{"formula": "L12 ScAl₃", "xc": "RPBE", "percentage deviation of the relaxed volume from the rev-vdW-DF2 result [%]": 3.2}
{"formula": "a-HfO₂ with a surface OH coverage of 6.7 per nm²", "case": "reaction O-H* + Hf(NEtMe)4 → O-Hf(NEtMe)3* + HNEtMe (Hf(NEtMe)4 = tetrakis(ethylmethylamido)hafnium) at a full inhibitor layer of trimethoxy(propyl)silane (bound by Si(nPr)(OMe)3 + H* → SiC5H13O2* + CH4O; 2.5 per nm²), less one molecule per cell,, 1.19 nm² supercell, gas pressure 10 Pa", "xc": "transition-state theory on optB88-vdW//r2SCAN+rVV10", "remark": "not checked against measurements; crowded by its periodic images; one patch of a glass that a learned potential made; with estimated vibrations", "log10 of the net rate per site in s⁻¹ at 150 °C, ignoring competing reactions": -6.4, "log10 of the net rate per site in s⁻¹ at 250 °C, ignoring competing reactions": -6.4, "log10 of the net rate per site in s⁻¹ at 350 °C, ignoring competing reactions": -6.4}
{"formula": "gas-phase formation of HfClF₃ and Al(CH₃)₂F from HfF₄ and Al(CH₃)₂Cl via ligand exchange", "xc": "collision-limit rate theory on r2SCAN-D4//ωB97X-D3(BJ)", "remark": "not checked against measurements; no saddle was found, and the real rate may be far lower; the pair may be trapped as a complex", "decadic logarithm of an upper limit on the reaction rate constant in cm³ per molecule per second at 100 °C in the high-pressure limit": -9.6, "decadic logarithm of an upper limit on the reaction rate constant in cm³ per molecule per second at 200 °C in the high-pressure limit": -9.6, "decadic logarithm of an upper limit on the reaction rate constant in cm³ per molecule per second at 300 °C in the high-pressure limit": -9.5, "decadic logarithm of an upper limit on the reaction rate constant in cm³ per molecule per second at 400 °C in the high-pressure limit": -9.5}
{"formula": "a-InGaZnO₄ with a surface OH coverage of 6.9 per nm²", "case": "reaction O-H* + Ru(EtCp)2 → O-Ru(EtCp)* + EtCpH (Ru(EtCp)2 = bis(ethylcyclopentadienyl)ruthenium) at a full inhibitor layer of (dimethylamino)trimethylsilane (bound by SiMe3(NMe2) + H* → SiC3H9* + C2H7N; 3.4 per nm²), 1.16 nm² periodic slab model", "xc": "HSE06-D3(BJ)//r2SCAN+rVV10", "remark": "not checked against measurements; crowded by its periodic images; from a constrained structure, not a true saddle; one patch of a glass that a learned potential made; the slab has a lower form", "activation energy from the adsorbed state [eV]": 5.42}
{"formula": "gas-phase dissociative electron attachment e⁻ + HfCl2(NMe2)2 → HfCl2(NMe2)⁻ + NMe2", "xc": "ωB97M-V//ωB97X-D3(BJ)", "remark": "not checked against measurements", "thermodynamic energy threshold E_thr at 0 K [eV]": 3.30}
{"formula": "amorphous carbon-doped silicon oxide (SiCOH) with a methyl/Si molar ratio of unity (represented by Si₂₂C₂₂O₃₃H₆₆)", "case": "reaction Si-CH3 + H2 → Si-H + CH4 of one molecule with one Si-CH3 bond, one site picked for a low-lying TS, d(Si–C) = 1.85 Å, attacked Si bound to 2 O + 2 C, leaving C to 3 H + 1 Si, ∠Si–C–X = 111°, 111°, 113°", "xc": "rev-vdW-DF2 on r2SCAN+rVV10 geometries", "remark": "not checked against measurements; the glass is a bond-switching model", "energy of the molecular precursor state relative to the gas-phase molecule plus the empty glass [eV]": -0.10}
{"formula": "GaBaGe", "sg": "P6₃/mmc, No. 194", "case": "r2SCAN-optimized geometry", "xc": "r2SCAN + SOC + Boltzmann transport with a constant mean free path", "remark": "the same calculation in r2SCAN missed its lab check; a component's sign depends on the scattering that is assumed", "low-field Hall coefficient R0 for H ∥ a at T = 295 K [×10⁻¹⁰ m³/C]": -1.11, "ordinary Hall resistivity per unit field ρH/B at 295 K for weak B along c (negative for electron-like conduction) [×10⁻¹⁰ m³/C]": -7.36, "directional mean of the ordinary Hall coefficient for ωcτ ≪ 1 at 295 K (RH < 0 for electrons) [×10⁻¹⁰ m³/C]": -3.19}
{"formula": "RuSi", "sg": "Pm3̄m, No. 221", "case": "under uniaxial tension along [110], all other stress components relaxed", "xc": "DFT-PBEsol", "remark": "past the first instability in r2SCAN", "true tensile stress σ at ε = 7.5% [GPa]": 18.5, "true tensile stress σ at ε = 10% [GPa]": 23.4, "true tensile stress σ at ε = 12.5% [GPa]": 27.2, "true tensile stress σ at ε = 15% [GPa]": 30.1, "true tensile stress σ at ε = 17.5% [GPa]": 32.2, "true tensile stress σ at ε = 20% [GPa]": 33.6}
{"formula": "TaN", "sg": "Fm-3m", "case": "in tension along [111], other stresses relaxed", "xc": "DFT-r2SCAN", "remark": "not checked against measurements; in r2SCAN the structure is unstable, or nearly so, even before it's strained; another distortion may set in much earlier; earlier instabilities weren't tested", "engineering strain corresponding to the ideal tensile strength [%]": 52.5}
{"formula": "polar orthorhombic ZrO₂ (space group 29) with cation-site Ca at 3.12% and compensating O vacancies on 1.56% of the O sublattice", "case": "(111) film, biaxial strain ε = -1%, one Zr₃₁CaO₆₃ quasirandom cell, lowest-lying unconstrained +P to −P path found, 32 f.u.", "xc": "DFT (LDA)", "remark": "not checked against measurements", "ΔEsw (switching barrier) [meV per formula unit]": 22.5}
{"formula": "gas-phase electron-impact dissociative ionization GeCl₂(NH₂)₂ + e⁻ → Cl⁺ + GeCl(NH₂)₂ + 2e⁻", "xc": "ωB97M-V//ωB97X-D3(BJ)", "remark": "not checked against measurements", "thermodynamic energy threshold E_thr at 0 K [eV]": 17.10}
{"formula": "an isolated pair of neutral B and V atoms", "case": "lowest electronic state found, spin-unrestricted", "xc": "scalar-relativistic r2SCAN", "S² expectation value at an internuclear distance of 1.4 Å": 2.02, "S² expectation value at an internuclear distance of 1.5 Å": 2.04, "S² expectation value at an internuclear distance of 1.6 Å": 2.10}
{"formula": "cassiterite (SnO₂)", "case": "N_O, charge state -1, free-carrier scattering neglected, defect concentration 1 × 10²⁰ cm⁻³", "xc": "r2SCAN + T-matrix and Boltzmann transport", "remark": "this method missed its lab check on dopants that give free carriers", "average inverse relaxation time for phonon-defect scattering at 1.5 THz (mass term only) [ns⁻¹]": 0.00020, "average inverse relaxation time for phonon-defect scattering at 2 THz (mass term only) [ns⁻¹]": 0.00059, "average inverse relaxation time for phonon-defect scattering at 3 THz (mass term only) [ns⁻¹]": 0.0026, "average inverse relaxation time for phonon-defect scattering at 4 THz (mass term only) [ns⁻¹]": 0.013, "average inverse relaxation time for phonon-defect scattering at 6 THz (mass term only) [ns⁻¹]": 0.20, "average inverse relaxation time for phonon-defect scattering at 8 THz (mass term only) [ns⁻¹]": 4.2}
{"formula": "an N vacancy near the interface of Si3N4 on Si(111)", "case": "5.1 Å into the amorphous Si3N4 from interface 2, at a site bonded to 3 Si", "xc": "DFT-HSE06", "remark": "one site in one model; a metastable level; not converged with the cell's size; this method missed its lab check; includes rebonding", "configuration-coordinate difference ΔQ between the 0 and -1 charge states [amu^½ Å]": 5.7}
{"formula": "CH3C(CH3)NCCHN adsorbed on Co/Si-terminated CoSi(100)", "xc": "rev-vdW-DF2", "nearest surface Co distance from adsorbate C [Å]": 1.99, "nearest surface Si distance from adsorbate N [Å]": 1.78, "nearest surface Co distance from adsorbate N [Å]": 2.03, "nearest surface Si distance from adsorbate C [Å]": 2.30, "d_max(C-C) within the adsorbate [Å]": 1.51, "d_max(C-N) within the adsorbate [Å]": 1.47}
{"formula": "Si", "sg": "Fd3̄m, No. 227", "case": "Si primary knock-on atom (PKA), 4-fold coordinated by Si, 144 atoms in the cell, 0 K, knock-on direction ≈3° from [1̄1̄1̄] and 69° from an outward bond vector, Si atom 4.0 Å ahead and 2.0 Å off that line, one run with recoil energy 10.9 eV", "xc": "r2SCAN molecular dynamics", "instantaneous KE of the primary recoil (t = 3.92 fs) [eV]": 10.34, "instantaneous KE of the primary recoil (t = 5.26 fs) [eV]": 10.00, "instantaneous KE of the primary recoil (t = 8 fs) [eV]": 9.27, "instantaneous KE of the primary recoil (t = 10.84 fs) [eV]": 8.58, "instantaneous KE of the primary recoil (t = 16.87 fs) [eV]": 7.38, "instantaneous KE of the primary recoil (t = 25.13 fs) [eV]": 5.75}
{"formula": "C interstitial solute at the 86° (8 9̄ 1 5)/(4 3̄ 1̄ 1̄5) asymmetric GB in hcp-Ru", "case": "site no. 80 of 84 in order of increasing energy from a machine-learning potential, 0.97 solutes per nm²", "xc": "DFT-r2SCAN", "remark": "not checked against measurements", "energy change on moving the solute from its most stable site in bulk Ru to this site (negative if bound) [eV]": 0.80}
{"formula": "(0001) face of beta-Si₃N₄ carrying 6.0 silicon-hydrogen bonds and 6.0 NH groups per square nanometre", "case": "reaction N-H* + HfCl4 → N-HfCl3* + HCl, 1.50 nm² periodic slab model", "xc": "ωB97M-V//r2SCAN+rVV10", "remark": "r2SCAN+rVV10 missed its lab check on barriers; a lower path may exist", "activation energy from the adsorbed state [eV]": 2.27, "ΔE‡ relative to the separated reactants [eV]": 1.54}
{"formula": "NiAl₃", "sg": "Pnma, No. 62", "case": "aluminum antisite on the nickel site paired with nickel interstitial, lowest-energy structure identified", "xc": "r2SCAN + dilute-defect thermodynamics with r2SCAN vibrations", "remark": "not checked against measurements", "log10 ceq (per lattice site) at 400 °C, stoichiometric composition": -14.1, "log10 of the equilibrium defect site fraction (per lattice site) at 400 °C, 0.2 at.% Al excess": -12.4, "log10 of the equilibrium defect site fraction (per lattice site) at 400 °C, 0.2 at.% Ni excess": -15.4}
{"formula": "same-plane sulfur divacancy in freestanding single-layer GeS with the puckered structure", "xc": "DFT-HSE06", "remark": "the same atoms are lower as another defect; not checked against measurements", "association energy (neutral pair from neutral constituents, positive means attraction) [eV]": 0.17}
{"formula": "gaseous AlMe2(O2CH)", "case": "name: (formato)dimethylaluminium", "xc": "B2GP-PLYP-D3(BJ)//ωB97X-D3(BJ)", "remark": "not checked against measurements", "vertical IE [eV]": 9.92, "AIE [eV]": 9.06}
{"formula": "the aqueous cleavage of the Si-O bond of SiF3-OB(OH)3⁻ (a cluster model of borosilicate glass) by acid hydrolysis with H3O⁺", "case": "3 further explicit waters, etchant at 1 mol/L, associative path", "xc": "LC-ωPBE-D3(BJ)/SMD//B3LYP-D4", "remark": "this method missed its lab check", "Δ‡G at 25 °C (greatest increase from the reactants or any preceding local minimum) [kJ/mol]": 23.9, "lg(k/s⁻¹) per bond from Eyring theory at 25 °C and c(etchant) = 1 mol/L": 8.6}
{"formula": "added Mo atom in a-SiCN:H (H content 39 at.%)", "case": "0 charge state, average over supercells", "xc": "PBEsol on r2SCAN geometries", "remark": "not checked against measurements; the glass is a bond-switching model; an electronic state is unsure; a saddle is unconfirmed; a lower path may be missing", "barrier to diffuse 10 Å from its lowest-energy site [eV]": 5.00}
{"formula": "SiHCl2 adsorbed on Ni(111)", "xc": "optB88-vdW//rev-vdW-DF2", "remark": "the same calculation in rev-vdW-DF2 missed its lab check; some starts fell apart, so it may be short-lived", "formation energy E_f with respect to gaseous HCl, SiH₄ and H₂ [eV]": -2.95}
{"formula": "an isolated pair of neutral B and Hg atoms", "case": "lowest electronic state found, head-on collision, by centre-of-mass energy", "xc": "scalar-relativistic ωB97M-V", "remark": "not checked against measurements", "apsis of the collision at 1000 eV [Å]": 0.4311, "apsis of the collision at 3000 eV [Å]": 0.2817}
{"formula": "reaction of the silicon oxynitride model cluster Si(NH₂)₂(OH)-OSiH₃ with aqueous F⁻ to break the Si–O bond", "case": "associative attack at 1 molar etchant, with 3 more water molecules included explicitly", "xc": "PBE0-D3(BJ)/SMD//B3LYP-D4", "remark": "this method missed its lab check; the change with temperature is unreliable", "lg(k/s⁻¹) per bond from Eyring theory at 80 °C and c(etchant) = 1 mol/L": 1.3}
{"formula": "Pd₅B₂", "sg": "C2/c, No. 15", "case": "relaxed using the r2SCAN functional, b the shortest axis and a the longest", "xc": "HSE06 + Boltzmann transport with a constant mean free path", "remark": "the same calculation in r2SCAN missed its lab check", "nH(295 K) from the magnitude of the mean Hall coefficient [×10²² cm⁻³]": 6.14, "Hall mobility per nm of mean free path at 295 K [cm² V⁻¹ s⁻¹]": 0.670}
{"formula": "Al(CH3)3 on mono-Cl-terminated Ge(100)-2×1 (one Cl per dimer atom)", "case": "coverage 0.78 per nm², reacted: split into AlC2H6Cl (with Cl from the surface, on Cl) and CH3 (on Ge), 1 Al-C bond opened", "xc": "r2SCAN+rVV10", "remark": "not checked against measurements; counts from the monomer, though the vapour can be largely dimers; other products may be lower", "reactive adsorption energy from the gas (negative if exothermic) [eV]": -1.80}
{"formula": "CF₂CCHC(CF₂)O_ads → CFCCHC(CF₂)O_ads + F_ads on aluminum-terminated theta-phase CuAl₂(001)", "xc": "optB88-vdW//rev-vdW-DF2", "remark": "the same calculation in rev-vdW-DF2 missed its lab check", "Ea from the adsorbed reactant [eV]": 0.12}
{"formula": "free-standing (101) slab of polar orthorhombic (Pca21) Hf₀.₅Zr₀.₅O₂ with 8 cation layers", "case": "polar direction c, Hf/Zr/Hf/Zr plane sequence, per 37 Å² cell the positive face gains 2 F⁻ and the negative face has as many O replaced with F", "xc": "one-shot HSE06 on r2SCAN+rVV10 orbitals and geometries", "remark": "not checked against measurements; includes the effect of the field from its faces' net charge; it may have no barrier to the lower form; only metastable", "surface excess energy per unit area, averaged over the top and bottom surfaces and referenced to the crystal and free HF and H₂O at 0 K [J/m^2]": 0.728, "E_rel w.r.t. bulk monoclinic P21/c, HF(g) and H₂O(g) at 0 K [meV per cation]": 275.1, "energy change relative to the clean slab per surface charge pair added, with HF uptake and H₂O release (negative if favourable) [eV]": -2.470}
{"formula": "the gas-phase ion-pair formation e⁻ + AlBr3(SMe2) → AlBr3⁻ + Me2S⁺ + e⁻", "xc": "B2GP-PLYP-D3(BJ)//ωB97X-D3(BJ)", "remark": "not checked against measurements", "thermodynamic energy threshold E_thr at 0 K [eV]": 8.33}
{"formula": "Bi-doped m-ZrO₂ (P21/c), 6.25 cat% Bi, with 1.56% compensating O vacancies", "case": "σ = 0, single SQS configuration, Zr₃₀Bi₂O₆₃", "xc": "DFT (LDA)", "remark": "not checked against measurements", "minimum pseudocubic lattice parameter [Å]": 5.097, "intermediate pseudocubic lattice constant [Å]": 5.217, "max(apc, bpc, cpc) [Å]": 5.249}